Computed values

RbFeS₂ (space group C2/c), using the RbFeSe₂ cell parameters | hybrid DFT (HSE06) | average nearest-neighbor distance: 2.631 Å | mean distance between the sulfur site and the 2 closest atoms: 2.278 Å
CdPb3Te4 (space group Pmm2), on the lattice of CdHg3Te4 | DFT (r2SCAN) | average nearest-neighbor distance: 2.863 Å | mean distance between the lead site and the 4 closest atoms: 3.008 Å
TiS₂ (titanium disulfide) (space group R3m), using the TiSe₂ cell parameters | r2SCAN+D3(BJ) | average nearest-neighbor distance: 2.488 Å | mean distance between the sulfur site and the 3 closest atoms: 2.489 Å
BeZnSe₂ (space group P4̄m2), under uniaxial strain of +2% in the [001] direction, other dimensions fixed | DFT (r2SCAN) | average nearest-neighbor distance: 2.325 Å | shortest bond length from Zn to its first coordination sphere: 2.446 Å | distance from zinc to the furthest atom in its first coordination sphere: 2.446 Å